DFT results

At the DFT (r2SCAN) level, Sr4Al6O13 (space group I-43m) shows a formation energy of -3.27 eV/atom.
According to the study of adsorption in HSE06+D4 (starting from r2SCAN's structures), the (001) facet of NbVO5 (space group P4/n) (slab: large) has an adsorption energy of H by HSE06+D4 of -0.62 eV.
According to DFT (r2SCAN), LiZr2N3 (space group P3112) has an electronic permittivity by r2SCAN of 9.19.
According to hybrid DFT (HSE06), SbAsO3 (space group P21/c) has a calculated least direct gap of 4.65 eV.